Within PBEsol+D3, Cu3In in P6_3/mmc, no. 194 (remark: doubtful: it includes the strain energy of another functional's geometry) is found to have a formation energy per atom of 0.0 eV per atom.

VRu2Zn in Fm-3m was studied in RPA@PBEsol (remark: doubtful: it includes the strain energy of another functional's geometry), where its formation energy per atom equals -0.2 eV per atom.

CdHgZn4Se2Te4 in C222, no. 21 (1 + 1 superlattice) was studied in HISS, where its effective mass of electrons equals 0.09 mₑ.

Within r²SCAN, magnesium sesquicarbide in C2/m, no. 12 is found to have a median energy of optical excitations of 4.572 eV.

Within PET-OMAD-S (machine-learned potential), Cu2CdGeSe2S2 in Fmm2, no. 42 (1 + 1 superlattice) is found to have a Debye temperature from elastic constants of 258.4 K.

Fe2CoNi in Pmmm was studied in GGA-PBEsol (remark: doubtful), where its unit cell dimension b equals 3.462 angstrom.

Within vdW-DF2, SrLi2O2 in I4_1/amd, no. 141 (remark: doubtful) is found to have a reciprocal of the direction-averaged inverse hole effective mass of 1.874 mₑ.

Sc4RuCu2Ga in R-3m was studied in SevenNet-0 (machine-learned potential), where its formation energy per atom equals -0.5 eV per atom.

O1-lithium titanium disulfide was studied in SevenNet-l3i5 (machine-learned potential), where its formation energy per atom equals -1.4 eV per atom.

Within AM05, ordered Cr2Al0.5Ga0.5 in P4/nmm, no. 129 (2 + 2 superlattice) is found to have a cell volume per atom of 12 Å3/atom.

Within r²SCAN, gamma-molybdenum monocarbide in P-6m2, no. 187 is found to have a density of states within about 0.4 eV of the Fermi energy of 0.213 states/eV per atom.

Within SCAN+rVV10, Nb4Mn3Fe in Pmmm, no. 47 is found to have a density of states within about 0.4 eV of the Fermi energy of 0.504 states/eV per atom, a spin polarization near the Fermi level of 32.03 % and a max. atomic spin moment ms of 1.551 μ_B.

BaSrMg4Cu2In2 in P4mm (2 + 2 superlattice) was studied in r²SCAN, where its density of states within about 0.4 eV of the Fermi energy equals 0.629 states/eV per atom.

Within r²SCAN, SbP5 in Cm, no. 8 is found to have a theoretical band gap of 0.0 eV.

BaCrNiAs2 in I-4m2, no. 119 was studied in PBEsol+DMFT, where its theoretical band gap equals 0.0 eV.

CrCoGa in I4mm, no. 107 was studied in MACE-MPA-0 (machine-learned potential), where its formation energy per atom equals 0.0 eV per atom.

Within vdW-DF-cx, YLuCr2O8 in I-4m2, no. 119 (1 + 1 superlattice) is found to have a density of states within about 0.4 eV of the Fermi energy of 0.407 states/eV per atom, a spin polarization near the Fermi level of 92.48 % and a max. atomic spin moment ms of 0.858 μ_B.

Within PBEsol+SOC, ordered Zr0.5Ti0.5Mn2 in F-43m, no. 216 is found to have a magnetization M of 0.4 μ_B/atom.

Within PET-OMAD-S (machine-learned potential), Y2ZnMg in P4/mmm is found to have a cell volume per atom of 24 Å3/atom.

Zr6Si2BC in C2/m, no. 12 (1 + 1 superlattice) was studied in r²SCAN-L, where its density of states within about 0.4 eV of the Fermi energy equals 0.687 states/eV per atom.

ordered ScTa0.5Nb0.5N2 in P3m1, no. 156 (3 + 3 superlattice) was studied in r²SCAN, where its formation energy per atom equals -1.8 eV per atom.

Within OFR2, Pd2Pt2CoNi in P4mm (1 + 1 superlattice) is found to have a magnetization M of 0.7 μ_B/atom.

PdPt2NiSiGe in P3m1, no. 156 (1 + 1 superlattice) was studied in BEEF-vdW (remark: doubtful: it includes the strain energy of another functional's geometry), where its formation energy per atom equals -0.4 eV per atom.

A sheet of SrH2S2 (two layers, turned 180°, H over H) was studied in LDA, where its theoretical band gap equals 3.4 eV.